First-principles data

r²SCAN+U+rVV10 predicts that Zn₃MnO₄ (space group R3m, rhombohedral) has a formation energy per atom of -1.74 eV/atom.